DFT results

At the r2SCAN+U level, BaFe2(P2O7)2 (space group C2/c) shows an electron density of states mass of 7.2 m_e, an effective density of conduction states at 300 K of 4.9e+20 per cm³, a distance to the next conduction band of its spin of 0.03 eV, a distance to the conduction bottom of the other spin of 0.22 eV, a hole mass of 4.6 m_e and a hole density of states mass of 4.2 m_e. According to r2SCAN+rVV10, orthorhombic LiScUSe4 (space group Imma, #74) has an electron density of states mass of 7.2 m_e, an effective density of conduction states at 300 K of 4.8e+20 per cm³, a distance to the next conduction band of its spin of 0.00 eV, a hole mass of 2.1 m_e, a hole density of states mass of 2.6 m_e and an effective density of valence states at 300 K of 1e+20 per cm³. According to r2SCAN+rVV10, orthorhombic ordered Ba0.75Sr0.25Po (space group Cmmm, #65) has an electron density of states mass of 0.82 m_e, an effective density of conduction states at 300 K of 1.9e+19 per cm³, a distance to the next conduction band of 0.01 eV, a hole mass of 0.59 m_e, a hole density of states mass of 1.2 m_e and an effective density of valence states at 300 K of 3.4e+19 per cm³. According to r2SCAN, trigonal CsCu3O2 (space group P-3m1, #164) has an electron density of states mass of 2.0 m_e, an effective density of conduction states at 300 K of 6.8e+19 per cm³, a distance to the next conduction band of 0.77 eV, a hole mass of 1.2 m_e, a hole density of states mass of 2.7 m_e and an effective density of valence states at 300 K of 1.1e+20 per cm³. At the r2SCAN+rVV10 level, triclinic TlHg2AlCl4 (space group P1, #1) shows an electron density of states mass of 1.0 m_e, an effective density of conduction states at 300 K of 2.6e+19 per cm³, a distance to the next conduction band of 0.68 eV, a hole mass of 0.61 m_e, a hole density of states mass of 1.1 m_e and an effective density of valence states at 300 K of 2.9e+19 per cm³. According to r2SCAN+U, monoclinic La2MgMnO6 (space group C2/m, #12) has an electron density of states mass of 2.0 m_e, an effective density of conduction states at 300 K of 7.3e+19 per cm³, a distance to the next conduction band of its spin of 0.25 eV, a hole mass of 3.5 m_e, a hole density of states mass of 4.8 m_e and an effective density of valence states at 300 K of 2.6e+20 per cm³. At the r2SCAN+U level, tetragonal CoMnGaO4 (space group P4122, #91) shows an electron density of states mass of 1.4 m_e, an effective density of conduction states at 300 K of 4.3e+19 per cm³, a distance to the next conduction band of its spin of 0.00 eV, a distance to the conduction bottom of the other spin of 1.64 eV, a hole mass of 2.8 m_e and a hole density of states mass of 3.5 m_e. At the r2SCAN+rVV10 level, monoclinic CsLiPuS3 (space group P21/m, #11) shows an electron density of states mass of 11 m_e, an effective density of conduction states at 300 K of 9.2e+20 per cm³, a distance to the next conduction band of its spin of 0.00 eV, a distance to the conduction bottom of the other spin of 1.25 eV, a hole mass of 1.2 m_e and a hole density of states mass of 2.7 m_e. At the r2SCAN level, orthorhombic CsMoO3(IO3) (space group Pna21, #33) shows an electron density of states mass of 4.7 m_e, an effective density of conduction states at 300 K of 2.6e+20 per cm³, a distance to the next conduction band of 0.00 eV, a hole mass of 3.3 m_e, a hole density of states mass of 4.1 m_e and an effective density of valence states at 300 K of 2.1e+20 per cm³. According to r2SCAN+rVV10, trigonal Mg2SCl2 (space group P-3m1, #164) has an electron density of states mass of 1.3 m_e, an effective density of conduction states at 300 K of 3.5e+19 per cm³, a distance to the next conduction band of 1.31 eV, a hole mass of 1.4 m_e, a hole density of states mass of 4.1 m_e and an effective density of valence states at 300 K of 2.1e+20 per cm³. According to r2SCAN+U, orthorhombic PbBi2Fe2TiO9 (space group Cmm2, #35) has an electron density of states mass of 0.72 m_e, an effective density of conduction states at 300 K of 1.5e+19 per cm³, a distance to the next conduction band of its spin of 0.13 eV, a hole mass of 0.84 m_e, a hole density of states mass of 1.5 m_e and an effective density of valence states at 300 K of 4.7e+19 per cm³. At the r2SCAN+rVV10 level, Li3Mg5GeBi3 (space group R3m) shows an electron density of states mass of 0.72 m_e, an effective density of conduction states at 300 K of 1.5e+19 per cm³, a distance to the next conduction band of 0.34 eV, a hole mass of 0.41 m_e, a hole density of states mass of 1.2 m_e and an effective density of valence states at 300 K of 3.5e+19 per cm³.